First-principles data

Compound & Symmetry & System & Theory & Calculated band gap [eV] \\
\hline
ordered Si2.5Ge1.5C & Cm, monoclinic & external pressure of 9 GPa & DFT-r2SCAN & 0.00 \\
Mo4PtNi & P2/m, monoclinic & - & DFT-HSE06 & 0.00 \\